First-principles data

orthorhombic diantimony triselenide in No. 62, Pt dopant on a Sb site (PtSb), at the 4c position, 6 × Se at ⟨d⟩ = 2.95 Å by r2SCAN+rVV10 -> shortest Pt–Se bond length, q = -3 2.44 Å, platinum displacement from the lattice site in the -3 charge state 1.80 Å
MgZn7Se8 in F-43m, interstitial Pt, an ordered alloy by HSE06 -> shortest Pt–Se bond length, q = +2 2.57 Å, shortest Pt–Se bond length, q = +1 2.36 Å, shortest Pt–Zn bond length, q = 0 2.37 Å